Computed values

| Formula | Space group | Case | Theory | Ionization potential [eV] |
|---|---|---|---|---|
| RaAg$_2$GeS$_4$ | No. 23 | (100)-oriented surface | r2SCAN+rVV10 | 5.14 |
| Hf$_3$N$_4$ | No. 63 | (001)-oriented surface | r2SCAN | 5.57 |
| LiCu$_3$AlSbO$_6$ | No. 15 | (13-2)-oriented surface | r2SCAN | 4.95 |
| PbSn3Nb4O12F4 | P-1 | (100) surface | r2SCAN+rVV10 | 6.62 |
| Tl$_2$ZnO$_4$ | No. 227 | (100)-oriented surface | r2SCAN | 5.91 |
| Cs$_2$SnTe$_3$ | No. 2 | (110)-oriented surface | r2SCAN | 4.42 |
| Na2Li2Cu6Mg2As4S13 | I222 | (100) surface | r2SCAN | 5.09 |
| Gd$_2$Pd$_2$O$_7$ | No. 4 | (001)-oriented surface | r2SCAN | 5.61 |
| PdSiB$_2$O$_6$ | No. 122 | (110)-oriented surface | r2SCAN+rVV10 | 7.28 |
| SnP$_2$N$_4$ | No. 35 | (100)-oriented surface | r2SCAN+rVV10 | 5.79 |
| Na$_4$ZnWN$_4$ | No. 23 | (001)-oriented surface | r2SCAN | 3.31 |
| LiAlC | P4/nmm | (001) surface | r2SCAN | 2.32 |
| Li$_6$TlPb$_8$Cl$_{24}$ | No. 5 | (100)-oriented surface | r2SCAN | 7.01 |
| CuCd$_2$GaTe$_4$ | No. 121 | (102)-oriented surface | r2SCAN+rVV10 | 5.03 |
| LiY2SbO6 | P21/c | (011) surface | r2SCAN | 5.44 |
| LiMg2InTe4 | I-42m | (102) surface | r2SCAN+rVV10 | 5.68 |